| crystal | system | theory | remark | free-surface segregation energy from a substitutional site in bulk CoSi (negative if bound) (solute on the CoSi fracture surface) [eV] |
|---|---|---|---|---|
| Cu replacing Co at the commensurate interface of B20 CoSi(001) with O-terminated α-quartz SiO2(0001) | one impurity atom per 1.54 nm², near-coincidence match of 8:7 surface cells, in-plane rotation 0°, misfit accommodated by straining SiO2 2.9% and 1.8% | r2SCAN | not checked against measurements; an idealized interface, with no sites tried inside the SiO2; the partner has distorted; r2SCAN probably overstates its magnetism; the host has moments that may be an artifact; the interface was relaxed in a higher electronic state; the fracture surfaces are metastable; the conductor would break within itself first; the bare oxygen-rich face may have a lower form | -1.33 |